DFT results

formula, functional, remark, log10 of the desorption rate constant in s⁻¹ (200 °C), log10 of the desorption rate constant in s⁻¹ (300 °C), log10 of the desorption rate constant in s⁻¹ (400 °C)
O2 adsorbed on Si-terminated TiSi2(111) (Strukturbericht C54), detailed balance with unit sticking on RPBE//rev-vdW-DF2, "the same calculation in rev-vdW-DF2 missed its lab check on binding energies; some starts fell apart, so it may be short-lived", -2.4, 0.8, 3.0